With r²SCAN+rVV10, we obtain for the reaction MoCl5 → MoCl4* + Cl* on amorphous SiO2 with 4.1 OH per nm² (1.45 nm² cell) (remark: one patch of a glass that a learned potential made; the slab has a lower form) a Cl-Si distance at the transition state (a bond that the reaction forms) of 2.42 Å, a Si-O distance at the transition state (a bond that the reaction breaks) of 2.16 Å and a lower bound on the transition state's imaginary frequency of 167 cm-1.

With r²SCAN+rVV10, we obtain for the reaction SiCl3* → SiCl2* + Cl* (decomposition of an adsorbed fragment; the group's Cl moves to a surface Si atom that is two bonds from its site, and its Si atom bonds to a surface Ge atom that is two bonds from its site) at the two atoms of one dimer (Si-SiCl3 and Si-Cl) on otherwise clean Si0.5Ge0.5(001)-2×1, strained to the lattice of Si (−2.0%) (2.36 nm² cell) (remark: one random arrangement of the alloy; the reference surface relaxed to a lower form) a Cl-Si distance at the transition state (a bond that the reaction forms) of 2.11 Å, a Si-Ge distance at the transition state (a bond that the reaction forms) of 3.65 Å, a Si-Cl distance at the transition state (a bond that the reaction breaks) of 4.13 Å and a lower bound on the transition state's imaginary frequency of 70 cm-1.